DFT results

crystal  case  method  remark  initial-state oxygen 1s core-electron binding energy minus its mean value in the film without defects [eV]  O 1s BE shift (initial state only, same atom, defective minus pristine) [eV]
a-InGaZnO4 (cooling rate 3 K/ps)  O atom (bonded to 2 Ga and 2 Zn; 2.82 Å from the defect) at an O vacancy (charge +2; the missing O was bonded to 1 Ga and 2 Zn; nearest metals Ga at 2.0 Å, Zn at 2.1 Å, Zn at 2.7 Å, Ga at 3.1 Å and Ga at 3.1 Å)  DFT (r2SCAN)  not checked against measurements; a learned potential made the glass; the structure isn't a minimum in HSE06; includes a lasting rearrangement of the glass; without the cell's charged background, about 0.2 eV higher per unit of positive charge; with the core hole its sign may differ  -0.03  -0.18